{"formula": "SiMe3(NMe2) adsorbed on amorphous HfO2 with 6.7 F per nm²", "case": "coverage 0.84 per nm², intact", "xc": "r2SCAN+rVV10", "remark": "one small patch, and a learned potential made the glass; the surface is metastable, as it has a lower form", "energy cost of deforming the surface to its adsorbed geometry [eV]": 0.33, "adsorbate distortion energy [eV]": 0.27, "adsorbate-slab interaction energy, excluding deformation energies [eV]": -2.16, "nonlocal correlation contribution to the adsorption energy (dispersion) [eV]": -0.65}
{"formula": "Cu", "sg": "Fm-3m", "case": "Ru-O pair (Ru on Cu's site and interstitial O), 108-site supercell, 2.00 Å apart, sharing 4 host neighbours, O beside 5 Cu", "xc": "r2SCAN meta-GGA", "d_min(O-Cu) [Å]": 1.94}
{"formula": "SiO2(101) (α-cristobalite, single SiOH: 4.9 nm⁻²)", "case": "surface O atom (bonded to H and Si, and to Hf of the adsorbate; level with the adsorbate-free surface's top heavy atom) beside intact adsorbed Hf(OiPr)4, 0.61 nm⁻² coverage", "xc": "r2SCAN+rVV10", "remark": "at best metastable, as a reacted form is lower", "bonded O–H distance [Å]": 0.97, "bonded O–Si distance [Å]": 1.65, "O–Hf(ads) bond length [Å]": 2.38}
{"formula": "SrTiO3 (perovskite, 8 f.u.) with 1 Mg-for-Ti and 2 Ta-for-Ti substitutions", "case": "zero-stress geometry in P4, lowest-energy atomic arrangement found, axes chosen so that a_pc ≤ b_pc ≤ c_pc", "xc": "DFT-LDA", "remark": "not checked against measurements; omits the quantum motion that keeps real SrTiO3 non-polar; includes local shifts around the defects", "average a-axis polar displacement of titanium atoms [Å]": 0.000, "mean Ti polar displacement along the b axis [Å]": 0.000, "mean polar off-centring of titanium along the c axis [Å]": 0.041}
{"formula": "amorphous In-Zn oxide (In:Zn = 1:5)", "case": "O atom (bonded to 1 In and 3 Zn; 3.80 Å from the defect) at an O vacancy holding two H (charge 0; as two H on metals; the missing O was bonded to 3 In; nearest metals In at 2.0 Å, In at 2.3 Å, In at 2.8 Å, Zn at 3.5 Å and Zn at 3.6 Å)", "xc": "r2SCAN meta-GGA", "remark": "such values missed their lab check; a learned potential made the glass", "oxygen-17 quadrupolar coupling C_Q [MHz]": -2.27, "quadrupolar asymmetry parameter η_Q": 0.83}
{"formula": "gas-phase dissociative electron attachment e⁻ + SiHMe2 → SiMe2⁻ + H", "xc": "CCSD(T)//ωB97X-D3(BJ)", "remark": "not checked against measurements", "thermochemical onset at 0 K [eV]": 2.34}
{"formula": "Mn diffusion along the coincidence interface of Cu(111) with Si-terminated 3C-SiC(111)", "case": "13:9 supercell match, relative rotation 13.9°, with the strain (-1.4% and -1.4%) applied to SiC", "xc": "r2SCAN meta-GGA", "remark": "this method missed its lab check; an idealized interface", "E_m of the substitutional Mn–Cu vacancy pair along [-101] [eV]": 0.96, "E_m of the substitutional Mn–Cu vacancy pair along [1-21] [eV]": 0.96}
{"formula": "4H-SiC", "case": "Ti_i center", "xc": "r2SCAN with HSE06 band edges", "remark": "a lower state may be missing; such peaks were too low in GaN", "emission maximum assuming radiative hole capture by a center of charge +1 [eV]": 1.57}
{"formula": "dissociation of NbCl5(CO) into NbCl4(CO) and Cl in the gas phase", "xc": "B2GP-PLYP-D3(BJ)//ωB97X-D3(BJ)", "remark": "not checked against measurements", "bond dissociation energy (BDE) at 0 K [eV]": 2.97}
{"formula": "the reaction MoOCl4* → MoCl4* + O* on Si-terminated tetragonal MoSi2(112) precovered with 19.4 Mo per nm²", "case": "1.24 nm² cell", "xc": "rev-vdW-DF2", "remark": "this method missed its lab check on clean surfaces' barriers; the barrier may be far too high, as the path may not begin at the reactant's lowest pose; the surface itself rearranges; the layer rearranges into a lower form than its reference; only an estimate, as no saddle converged; the clean surface's value is doubtful", "change in transition-state energy from the clean surface, with both energies relative to the gas [eV]": -4.72}
{"formula": "amorphous In-Ga-Zn-O (In:Ga:Zn = 1:3:2)", "case": "Zn atom (bonded to 4 O; 2.58 Å from the defect) at an O vacancy holding one H (charge +1; as H on metal; the missing O was bonded to 1 In, 1 Ga and 2 Zn; nearest metals Ga at 1.8 Å, Zn at 1.9 Å, In at 2.4 Å, Zn at 2.6 Å and Ga at 3.6 Å)", "xc": "r2SCAN meta-GGA", "remark": "not checked against measurements; a learned potential made the glass; without the cell's charged background, about 0.2 eV higher per unit of positive charge; with the core hole its sign may differ", "initial-state Zn 1s core-level shift (CLS) from the mean Zn binding energy in the defect-free film [eV]": 0.44, "initial-state Zn 1s core-level binding energy shift relative to the same atom in the defect-free structure [eV]": 0.00}
{"formula": "gas-phase reaction Bi(NMe2)3 → BiH(NMe2)2 + MeN=CH2", "xc": "transition-state theory on r2SCAN-D4//PBE0-D3(BJ)", "remark": "not checked against measurements", "lg(k∞/s⁻¹) at T = 200 °C": -5.5, "lg(k∞/s⁻¹) at T = 300 °C": -2.2, "lg(k∞/s⁻¹) at T = 400 °C": 0.2}
{"formula": "BN", "sg": "#216", "case": "O_N center, overall spin moment 0 μB when the defect charge is +1, 1 μB when it is 0", "xc": "HSE06 hybrid DFT", "remark": "one charge is never the lowest (negative U); such values missed their lab check", "ΔE_rel at q = +1, initial geometry q = 0 [eV]": 1.02, "mean number of phonons emitted (Huang–Rhys factor) on relaxing in charge state +1 from the charge 0 geometry": 12, "effective phonon energy ħΩ in charge state +1, along the +1/0 configuration coordinate [meV]": 75, "effective phonon energy ħΩ in charge state 0, along the +1/0 configuration coordinate [meV]": 61, "luminescence band width at 0 K for capture of a hole by the defect with charge 0 [eV]": 0.59}
{"formula": "diamond cubic Si", "sg": "#227", "case": "Li_Si center, charge state -1, 2 unpaired electrons, free-carrier scattering neglected, defect concentration 1 × 10²⁰ cm⁻³", "xc": "r2SCAN + T-matrix and Boltzmann transport", "remark": "this method missed its lab check on dopants that give free carriers; leaves out scattering by the defect's spin or reorientation; rough, as its electronic state depends on the k-points; rough, as an atom is too loosely held to be harmonic", "k_L (T = 200 K) [W/m·K]": 55.4, "k_L (T = 400 K) [W/m·K]": 37.4, "k_L (T = 600 K) [W/m·K]": 29.0}
{"formula": "O-site F dopant in amorphous InGaZnO (In/Ga/Zn = 5/1/6)", "case": "O site originally coordinated by Ga (1.90 Å), two Zn (1.97 and 2.12 Å) and In (2.11 Å)", "xc": "HSE06 (relaxed in HSE06)", "remark": "a learned potential made the glass; not checked against measurements; one site in one model", "reaction energy E_r for occupying the vacant O site from ½F2 (charge state going from 0 to +1, electron chemical potential at the CBM, negative if downhill) [eV]": -4.71}
{"formula": "gaseous BF2(PMe3)", "case": "name: difluoro(trimethylphosphine)boron", "xc": "ωB97M-V//ωB97X-D3(BJ)", "remark": "not checked against measurements", "adiabatic EA with the anion optimized to a complex of weakly interacting fragments [eV]": 0.56}
{"formula": "water-induced Ga–As bond scission in aqueous Ga(OH)2(H2O)-AsH2 (a molecular model of GaAs)", "case": "microsolvated by 3 additional waters, hydrolysis in pure water", "xc": "r2SCAN-D4/SMD//B3LYP-D4", "remark": "this method missed its lab check; the change with temperature is unreliable; rough, as its top isn't a saddle; the metal has fewer neighbors than in many solids, so may react far more easily than its film; the metal may hold too few waters; ωB97M-V's barriers on metals are below measured ones", "log10 k (Eyring, per bond, k in s⁻¹, 80 °C, pure water)": -1.9, "log10 k (Eyring, per bond, k in s⁻¹, 160 °C, pure water)": -0.4}
{"formula": "an O vacancy near the interface of amorphous Al2O3 on amorphous InGa3Zn2O8", "case": "3.2 Å into the amorphous Al2O3 from interface 1, at a site bonded to 4 Al", "xc": "HSE06 hybrid DFT", "remark": "one site in one model", "net spin magnetic moment in charge state +2 [μB]": 0.00, "nearest Al–Al spacing across the vacancy for q = +2 [Å]": 3.25}
{"formula": "a parallel bilayer of SnS2 on GaS sliding from AbbA BcA to AbbA CaB stacking", "case": "sites lettered from the bottom, anions in capitals, strained to a common lattice", "xc": "rev-vdW-DF2", "remark": "not checked against measurements", "a [Å]": 3.635, "electrostatic potential step change (top − bottom, in vacuum) [mV]": 54.6, "switchable 2D polarization (half the absolute change in out-of-plane dipole moment per unit area) [pC/m]": 0.242}
{"formula": "gas-phase formation of GaH(CH3)2 and Si(CH3)4 from Ga(CH3)3 and SiH(CH3)3 via ligand exchange", "xc": "CCSD(T)//ωB97X-D3(BJ)", "remark": "not checked against measurements", "enthalpy change of the reaction at 298 K [kJ mol⁻¹]": -9.6}
{"formula": "adsorbate-free W(110)", "case": "surface W atom (bonded to 10 W, and to N and Hf of the adsorbate; 0.1 Å above the adsorbate-free surface's top heavy atom) beside the adsorbed product of the step Hf(NMe2)4 → Hf(NMe2)3* + NMe2*, 0.88 nm⁻² coverage", "xc": "r2SCAN on r2SCAN+rVV10 geometries", "remark": "the product may have lower forms", "Bader atomic charge q(W) in the electronic ground state [e]": 0.23, "q_Bader(W) with the core hole (hole charge included) [e]": -0.36}
{"formula": "bare, unpassivated amorphous InGaZnO4", "case": "C atom (bonded to 2 F, and to O and Ga of the surface) of intact adsorbed CF2, 0.86 nm⁻² coverage", "xc": "HSE06 ΔSCF on r2SCAN+rVV10 geometries", "remark": "not checked against measurements; one small patch, and a learned potential made the glass; at best metastable, as a reacted form is lower; a bond of the surface opens", "C 1s CLS relative to C coordinated to 2 F in an isolated CF2 molecule [eV]": -3.41}
{"formula": "interstitial Ga in amorphous Al2O3", "case": "charge state q = +1, electron chemical potential at midgap, average over the cells' most stable sites", "xc": "PBEsol on r2SCAN geometries", "remark": "not checked against measurements; a learned potential made the glass; this method may prefer other sites", "dissolution energy relative to bulk Ga [eV]": 0.51, "E_sol (ref. free Ga atom) [eV]": -2.56}
{"formula": "Cl migration (outward) at RuAl(100) (Al termination)", "case": "1.4 Cl atoms/nm², from the most stable subsurface site within 2.15 Å of the surface to the most stable surface site", "xc": "r2SCAN+rVV10 + harmonic transition-state theory on rescaled rev-vdW-DF2 geometries and vibrations", "remark": "not checked against measurements; a host atom moved far off its site; a lower route may have been missed; the saddle leads to a state with a displaced host atom", "log₁₀ k (T = 200 °C, k in s⁻¹)": 0.9, "log₁₀ k (T = 300 °C, k in s⁻¹)": 3.0, "log₁₀ k (T = 400 °C, k in s⁻¹)": 4.4}